Calculated properties

We ran DD-PBE0 on HSE06 geometries on the Y-La pair (Y_Al–La_Al) in alpha-aluminium oxide in R-3c (charge -1, spin 1/2, about C1 symmetry, nucleus: Al with 6 O at 1.78 to 2.06 Å, 4.89 Å from the atom with the most spin) (remark: the isotropic part lacks core polarization) and found that its a_iso(²⁷Al) is 43.5 MHz and its b(²⁷Al) = (A_∥ − A_iso)/2 is 1.74 MHz. When the reaction COH* → OH* + C* on RuAl(110) is calculated with non-spin-polarized r²SCAN+rVV10//rev-vdW-DF2 (remark: the same calculation in rev-vdW-DF2 missed its lab check; these minima needn't be the lowest), the E_a (forward, from the last local minimum before the TS) is 0.926 eV and the transition-state energy relative to the local minimum just after it on the reaction path is 1.385 eV. When Ba on Hf's site next to a vacancy of O in monoclinic HfO2 in P21/c (on the O site with 3 Hf neighbours at a mean 2.08 Å, net spin 0 μB at charge 0 and 1 μB at charge -1) is calculated with HSE06 + one-dimensional multiphonon theory (remark: from an extrapolated curve; such values missed their lab check badly, and real capture can be far faster), the direct nonradiative multiphonon electron capture cross section at room temperature, initial charge state 0 is 5e-15 cm², the direct nonradiative multiphonon electron capture cross section at T = 150 K, initial charge state 0 is 6.7e-15 cm², the direct nonradiative multiphonon electron capture cross section at T = 450 K, initial charge state 0 is 4.1e-15 cm², the direct multiphonon rate coefficient for electron capture at room temperature into the defect with initial charge q = 0 is 4.7e-08 cm³/s and the E_σ for electron capture near 300 K, initial charge state q = 0 is -0.01 eV. When an O atom (bonded to 1 In, 1 Ga and 1 Zn; to 1 In, 1 Ga and 2 Zn without the defect; 2.04 Å from the defect) at interstitial H (charge -1; as a hydroxyl; nearest metals Zn at 2.3 Å, In at 2.5 Å, Ga at 2.8 Å, In at 3.0 Å and Zn at 3.2 Å) in amorphous In-Ga-Zn oxide (In:Ga:Zn = 5:1:6) is calculated with LAK on r²SCAN geometries (remark: such values missed their lab check; a learned potential made the glass; it may ionize in a larger cell; metals trap two of the electrons, and in HSE06 such forms are almost never as stable as charge +1; includes a lasting rearrangement of the glass), the ¹⁷O quadrupolar coupling constant C_Q is 4.28 MHz. When an ordered monolayer of the phosphonic acid C12H24F3O3P (R-PO(OH)2 → RPO3H* + ½ H2, R = 12,12,12-trifluorododecyl) on unmodified aluminum (111) (1-molecule cell, 3.63 molecules/nm²) is calculated with BEEF-vdW on rev-vdW-DF2 geometries (remark: not checked against measurements), the work function of the bare surface is 4.29 eV. When Ir on Si's site in zinc-blende GeSi in F-43m (ordered model, charge +1, no free-carrier scattering, 1e20 defects/cm³) is calculated with HSE06 (partly with r²SCAN force constants) + T-matrix and Boltzmann transport (remark: the same calculation in r2SCAN missed its lab check on dopants that give free carriers; from a small supercell, whose images affect the defect strongly; the real, disordered material conducts heat much less well), the average phonon-defect scattering rate at 0.5 THz due to the mass difference only is 0.052 ns⁻¹, the average phonon-defect scattering rate at 1 THz due to the mass difference only is 1.1 ns⁻¹, the average phonon-defect scattering rate at 1.5 THz due to the mass difference only is 12 ns⁻¹, the average phonon-defect scattering rate at 2 THz due to the mass difference only is 170 ns⁻¹, the average phonon-defect scattering rate at 3 THz due to the mass difference only is 56 ns⁻¹ and the average phonon-defect scattering rate at 4 THz due to the mass difference only is 38 ns⁻¹. We ran r²SCAN on a Ga atom (bonded to 4 O; 3.87 Å from the defect) at an O vacancy holding one H (charge -1; as H on metal; the missing O was bonded to 3 Ga; nearest metals Ga at 1.7 Å, Ga at 1.8 Å, Ga at 2.2 Å, Zn at 2.9 Å and Ga at 3.1 Å) in amorphous Ga-Zn oxide (Ga:Zn = 2:1) (remark: not checked against measurements; a learned potential made the glass; metals trap two of the electrons; without the cell's charged background, about 0.2 eV higher per unit of positive charge; with the core hole its sign may differ) and found that its Ga 1s binding energy shift in the initial-state approximation, relative to the Ga mean in the pristine film is -0.09 eV and its defect-induced initial-state shift in the Ga 1s binding energy of the same atom is -0.14 eV. We ran r²SCAN on Sc diffusion via vacancies in WC (tungsten monocarbide) in P-6m2 (occupying the W lattice site, associated with a missing W atom) (remark: not checked against measurements; activation energies built on it missed their lab check) and found that its in-plane migration barrier, (001) plane is 3.86 eV, its upper limit on the migration energy for diffusion in all three dimensions is 4.03 eV and its peak energy of the highest impurity–vacancy exchange step, measured from the most strongly bound impurity–vacancy pair is 1.41 eV. When SiH3CH3 adsorbed on Si-terminated MnP-type RhSi(011) (axes b < a < c) precovered with 12.6 Si per nm² (1.58 nm² cell) is calculated with rev-vdW-DF2 (remark: the search may have missed a lower arrangement of the layer), the C–H bond length in the adsorbate is 1.10 angstrom, the C–Si bond length in the adsorbate is 1.88 angstrom and the largest Si-H bond length inside the adsorbate is 1.50 angstrom. When the H-As pair (Hᵢ–As_B) in zinc-blende boron monoarsenide (charge +1, C3v symmetry, atom: the defect's H, with 1 As as neighbours) is calculated with r²SCAN (remark: the cell may be too small), the Einstein frequency along the stiffest axis (all other atoms fixed) is 2052 1/cm, the second-highest vibrational wavenumber from the single-atom partial Hessian (all other atoms frozen) is 1105 1/cm and the ν̃_E (softest axis, all other atoms fixed) is 1104 1/cm. When the fifth transition state in the aqueous cleavage of the Si-N bond of SiF3-N(SiH3)2 (a cluster model of silicon nitride) by H2O2 (keeping its O-O bond) (3 further explicit waters, etchant at 1 mol/L, associative path; at this point: 3 H transfers) is calculated with ωB97M-V/SMD//B3LYP-D4, the Wiberg bond index (WBI) for the Si-N bond to the departing group is 0.41, the central Si atomic charge (IAO) is 1.90 e and the IAO charge on the leaving N is -1.08 e. We ran rev-vdW-DF2//r²SCAN+rVV10 on the reaction Pt(MeCp)Me3 → C9H15Pt* + H* (dissociative adsorption) on uncovered Pt(111) surface (1.07 nm² supercell) (remark: not checked against measurements; a more strongly bound state lies off this path; its electronic state is in doubt) and found that its reactant adsorption energy (negative if bound) is -1.18 eV. When the K-C pair (Kᵢ–C_O) in low quartz (silicon dioxide) (charge +1, spin 1, about C1 symmetry, nucleus: C with 2 Si at 1.82 Å and 1 K at 2.75 Å, part of the defect and with the most spin) is calculated with r²SCAN on HSE06 geometries (remark: in a test radical the isotropic part was over 25% off the all-electron value), the ¹³C Fermi contact term a is 154 MHz and the dipolar part of the ¹³C hyperfine interaction, (A∥ − A_iso)/2 is -37.4 MHz. When the Fe-In pair (Feᵢ–In_Si) in Si (elemental silicon) (overall spin moment 4 μB when the defect charge is +1, 3 μB when it is 0) is calculated with HISS (remark: such values missed their lab check), the spectral width of the emission at T = 0 K (e⁻ capture, initial q = +1) is 0.10 eV and the photoluminescence linewidth at 0 K for recombination of a valence-band hole with the defect in charge state 0 is 0.10 eV. When nitrogen adatom on a free-standing MoSe₂ monolayer (0.66 adsorbates per nm²) is calculated with ωB97M-V//r²SCAN+rVV10 (remark: not checked against measurements; at best metastable, as a reacted form is lower in r2SCAN+rVV10), the adsorption energy E_ads (negative = exothermic) is -1.61 eV and the adsorption energy per half N₂ molecule consumed, free N₂ as reference is 3.40 eV. When an O atom (bonded to 4 In; 3.58 Å from the defect) at interstitial H (charge -1; as a hydroxyl; nearest metals In at 2.5 Å, In at 2.6 Å, Ga at 2.6 Å, In at 2.6 Å and In at 2.8 Å) in a-In–Ga–Zn–O with cation ratio In:Ga:Zn = 3:2:1 is calculated with r²SCAN (remark: not checked against measurements; a learned potential made the glass; it may ionize in a larger cell; metals trap two of the electrons, and in HSE06 such forms are almost never as stable as charge +1; without the cell's charged background, about 0.2 eV higher per unit of positive charge; with the core hole its sign may differ), the O 1s binding energy shift in the initial-state approximation, relative to the O mean in the pristine film is 0.39 eV and the defect-induced initial-state shift in the O 1s binding energy of the same atom is 0.11 eV. When a shorted capacitor of polar (Pca21) Hf0.5Zr0.5O2 (001) between Ti-ended TiN(111) electrodes (8 cation planes thick, ordered alloy, rock-salt TiN strained to fit the film, abrupt single-domain model, polarization counted from cubic fluorite, with V in place of all the outermost cations and 1/2 O added for each outermost cation at its top interface, polarized away from the top interface) is calculated with r²SCAN+rVV10 (remark: not checked against measurements; some inner layers became distorted; sensitive to spin), the electric field across the film thickness (negative when opposing the polarisation) is -9.4 MV/cm. When rock-salt MgO with 2 Al on Mg sites and 1 Mg vacancy in a 16-formula-unit supercell (lowest-energy configuration found, zero stress, SG I4/mmm, pseudocubic a ≤ b ≤ c, single-domain, 0 K, strain held fixed) is calculated with PBEsol (remark: not checked against measurements; r2SCAN+rVV10 misses the rise in permittivity seen in real (Be,Mg)O films), the effective k value along a over ±1 MV/cm is 24.6, the P_a(1 MV/cm) − P_a(0) is 2.09 μC cm⁻² and the dielectric energy density under a field of 1 MV/cm applied along a is 1.01 J/cm³. When C on Si's site with added H near the interface of nitrided SiO2 on the polar faces of 4H-SiC (3.2 Å into 4H-SiC from interface 1, Si face (0001) of 4H-SiC against nitrided SiO₂) is calculated with r²SCAN (remark: one site in one model; shallow levels aren't counted; the passivant doesn't stay bonded at the defect), the stable charge state at the VBM of 4H-SiC is 1 e and the q(E_F = E_C), 4H-SiC is -1 e. When the protolytic elimination of HF from RuOF₄ + HBr to form RuOBrF₃ in the gas phase is calculated with transition-state theory with Eckart tunneling on PW6B95-D3(BJ)//ωB97X-D3(BJ) (remark: the same calculation in ωB97M-V missed its lab check on rates; part of the path wasn't followed, so the barrier may be higher), the decadic logarithm of the reaction rate constant in cm³ per molecule per second at 100 °C in the high-pressure limit is -18.8, the decadic logarithm of the reaction rate constant in cm³ per molecule per second at 200 °C in the high-pressure limit is -17.5, the decadic logarithm of the reaction rate constant in cm³ per molecule per second at 300 °C in the high-pressure limit is -16.7 and the decadic logarithm of the reaction rate constant in cm³ per molecule per second at 400 °C in the high-pressure limit is -16.1. We ran rev-vdW-DF2 on the reaction NH3* + F* → NH2* + HF* on Ir(100) and found that its d_TS(N-H), breaking bond is 1.51 angstrom, its H–F distance in the transition state, forming bond is 1.04 angstrom, its magnitude of the imaginary frequency at the transition state in the rigid-slab approximation is 306 1/cm, its q_Bader(ads) at the TS is -0.37 e and its zero-point vibrational energy correction to the forward reaction barrier is -0.12 eV. We ran r²SCAN on cobalt impurity atoms dissolved in TiSi (titanium monosilicide) in Pnma (element-rich limits at μ_i = μ_i(pure element) or where a vacancy formation energy reaches zero, other compounds neglected) (remark: this method missed its lab check) and found that its equilibrium activation energy for diffusion by the Ti vacancy mechanism, relative to its most stable site (Ti-rich limit) is 9.20 eV, its activation energy for Si-vacancy-mediated diffusion at equilibrium under Ti-rich conditions, referenced to the most stable site is 3.84 eV, its activation energy for Ti-vacancy-mediated diffusion at equilibrium under Si-rich conditions, referenced to the most stable site is 4.65 eV and its equilibrium activation energy for diffusion by the Si vacancy mechanism, relative to its most stable site (Si-rich limit) is 5.72 eV. When the band of the bend of OH bonded to Si (the higher in wavenumber of 2 such; one mode per cell) at the reacting site after the step O-H* + SiMe3(NMe2) → O-SiMe3* + HNMe2 on OH/4H-SiC(0001) (1 ML, Si on-top sites) (1.0 nm² surface cell) is calculated with PBEsol (remark: not checked against measurements; an idealized termination; the product may have lower forms), the I_IR per cell (E ⊥ surface) is 13 km/mol. We ran HSE06 ΔSCF on r²SCAN+rVV10 geometries on a C atom (in a molecule with no bond to the surface; bonded to 3 H and C; one of 6 alike) of intact adsorbed SiH2(NHtBu)2 on NH₂- and NH-covered beta-phase Si₃N₄(0001) (6.0 and 6.0 per nm², respectively) (adsorbate coverage of 0.67 per nm²) (remark: not checked against measurements) and found that its core-level C 1s binding-energy shift (relative to C bonded to 3 H and C in gaseous SiH2(NHtBu)2) is -1.19 eV. We ran r²SCAN with half a core hole on an O atom (neighbours Ga at 1.89 Å (which has 5 O), Ga at 1.94 Å (6 O), In at 2.10 Å (6 O)) in amorphous In-Ga-Zn oxide (In:Ga:Zn = 1:4:1) (defect-free, quenched sample 4, 1 eV broadening, energy scale calibrated to ZnO's measured peak) (remark: such values missed their lab check; a learned potential made the glass) and found that its E_onset (O K-edge, σ = 0.25 Mb) is 532.16 eV, its centre of gravity of the oxygen K-edge X-ray absorption spectrum over 528–548 eV is 539.15 eV, its X-ray absorption peak energy E_p (O K edge, 1st of 3 peaks) is 534.7 eV, its E_peak (O K-edge XAS, 2nd of 3 peaks) is 539.6 eV and its O K-edge photoabsorption peak location (no. 3 of 3) is 541.6 eV. When a primary Ga recoil in GaP (gallium(III) phosphide) in F-43m (primary knock-on atom with 4 bonds to phosphorus, 0 K simulation cell of 144 atoms, launched roughly 3° off [111] and 3° from head-on toward a bonded neighbor, launch line passing 0.1 Å from the phosphorus atom 2.4 Å ahead) is calculated with r²SCAN molecular dynamics, the peak displacement of the struck atom (6.91 eV recoil) is 1.46 angstrom, the peak displacement of the struck atom (8.29 eV recoil) is 1.65 angstrom, the peak displacement of the struck atom (9.95 eV recoil) is 1.28 angstrom, the peak displacement of the struck atom (11.9 eV recoil) is 1.53 angstrom, the peak displacement of the struck atom (13.1 eV recoil) is 1.85 angstrom and the peak displacement of the struck atom (14.3 eV recoil) is 2.04 angstrom. When the vacancy-N pair (V_In–N_O) in InGaZnO₄ (indium gallium zinc oxide) in P2/m (Ga and Zn ordered in rows, charge +1, C1 symmetry, local vibrational mode: the highest of 3 found about its light atoms) is calculated with RPBE at r²SCAN's lattice (remark: its lab check passed, but had no case like this; the defect has a further local mode, which wasn't calculated), the harmonic vibrational frequency is 970 1/cm. We ran LAK on r²SCAN geometries on an O atom (bonded to 2 Ga and 1 Zn; 1.96 Å from the defect) at an O vacancy (charge +2; the missing O was bonded to 2 Ga and 1 Zn; nearest metals Ga at 2.0 Å, Ga at 2.1 Å, Zn at 2.5 Å, Ga at 3.3 Å and Ga at 3.4 Å) in Ga-Zn-O in the amorphous phase (Ga:Zn at. ratio 1:1) (remark: such values missed their lab check; a learned potential made the glass) and found that its ¹⁷O quadrupolar coupling constant C_Q is 6.20 MHz. We ran DD-PBE0 on r²SCAN geometries on interstitial Co in amorphous TiSi₂O₆ (average of the lowest-energy sites of the cells) (remark: not checked against measurements; a learned potential made the glass; an electronic state is unsure; charge or spin leaves the guest in some cells; this method may prefer other sites) and found that its (+/-) transition level above the valence band is 5.78 eV. When monolayer boron phosphide on a polar monolayer of α-In2Se3-type Ga2Se3 (2×2 on √3×√3 cells, rotated by 30°, the polar layer strained to fit, the polar layer's dipole away from boron phosphide, which lies on its sixfold side) is calculated with r²SCAN+rVV10 (remark: not checked against measurements), the E_b is 14.62 meV/Å², the vdW gap d_vdW (atomic plane to atomic plane) is 3.680 angstrom, the vacuum-to-vacuum electrostatic potential step (top minus bottom) is -1.146 V and the electron transfer from the polar layer to boron phosphide is -7.36 ×10¹² cm⁻². We ran HISS on a regular As-As bond with added O near the interface of Al₂O₃ on As-terminated GaAs(001) (1.0 Å into the GaAs from its upper (001) interface with Al₂O₃, arsenic-terminated (interface 1)) (remark: one site in one model; the passivant doesn't stay bonded at the defect; the defect moves or rebonds away from this site; includes a wider rearrangement of the stack; not checked against measurements) and found that its energy released on binding a free O atom, with the defect in charge state 0 both before and after is 4.76 eV, its energy released on binding a free O atom, with the defect in charge state -1 both before and after is 5.12 eV, its O binding energy E_b (free-atom reference, E_F at the GaAs VBM, positive = bound) is 4.76 eV and its O removal energy referenced to the free atom at E_F = (E_c + E_v)/2 of GaAs (positive if bound) is 4.76 eV. When C2H5 adsorbed on Mo(110) precovered with 2.3 acac per nm² (1.75 nm² cell, acac: acetylacetonate) is calculated with rev-vdW-DF2 (remark: this method missed its lab check on clean surfaces; the layer has a lower arrangement that the search missed), the energy of formation from CH₄(g) and H₂(g) is 0.67 eV.